indium diffusing through bulk copper by r²SCAN (remark: this method missed its lab check) -> energy of substitutional In relative to the lowest-energy In configuration there 0.00 eV, energy of the In–vacancy complex on Cu sites above the most stable In configuration there 0.86 eV